Calculated properties

When Ba2Ag3In [Cm, No. 8] is calculated with a search for other structures (r²SCAN, from learned potentials' guesses), the energy difference E(lowest other structure found) − E(crystal) is -13 meV/atom.
We ran a search for other structures (r²SCAN, from learned potentials' guesses) on NaCaLuF6 [P3] and found that its energy difference E(lowest other structure found) − E(crystal) is -2 meV/atom.